Simulation summary

BaSrRu2O6 (space group I-42m), (100)-oriented surface, 8.3 Å thick
functional: HSE06
remark: doubtful
CBM depth below vacuum: 4.36 eV

B5P2AsSb2 (space group C2), (100)-oriented surface, 11.5 Å thick
functional: HSE06
CBM depth below vacuum: 4.26 eV

Cs3IrH6 (space group Fm-3m), (110) surface, 9.5 Å film
functional: HISS+SOC
CBM depth below vacuum: 1.46 eV

Hg2Zn2SeTe3 (space group P3m1), (11-20)-oriented surface, 8.7 Å thick
functional: HSEsol
CBM depth below vacuum: 4.01 eV

BeCdHgTe3 (space group Cm), (010)-oriented surface, 4.3 Å thick
functional: r²SCAN
CBM depth below vacuum: 3.36 eV

Bi2O2ClBr, Br_Cl^0 in a sheet, biaxial strain ε∥ = -2%, cell size 24 atoms
functional: WC
CBM depth below vacuum: 4.48 eV

AgCuHgSiS4 (space group I-4), (100) surface, 5.5 Å film
functional: LDA
CBM depth below vacuum: 4.81 eV

HfZr3Se8 (space group R-3m), sheet, 2 layers
functional: HSE06+D3
CBM depth below vacuum: 5.08 eV

Sr2AlGeP (space group P21/m), (010)-oriented surface, 8.5 Å thick
functional: HSE06
CBM depth below vacuum: 2.43 eV

Ca2HgSn (space group Fm-3m), (110)-oriented surface, 10.7 Å thick
functional: r²SCAN
CBM depth below vacuum: 3.16 eV

Y2AuP2O (space group C2/m), (110)-oriented surface, 7.7 Å thick
functional: SG4
CBM depth below vacuum: 3.10 eV

NbCoP (space group Pnma), (010)-oriented surface, 7.1 Å thick
functional: HISS
CBM depth below vacuum: 4.44 eV

HgGaSbTe (space group R3m), (11-20)-oriented surface, 6.6 Å thick
functional: PBEsol
CBM depth below vacuum: 4.57 eV

InAlO3 (space group Pnma), (100) surface, 10.5 Å film
functional: HISS+SOC
CBM depth below vacuum: 4.02 eV

ordered In0.25Al0.75Sb (space group R3m), (11-20)-oriented surface, 6.6 Å thick
functional: r²SCAN
CBM depth below vacuum: 4.74 eV

La2AuP2O (space group C2/m), (110)-oriented surface, 8.0 Å thick
functional: MS1
CBM depth below vacuum: 2.45 eV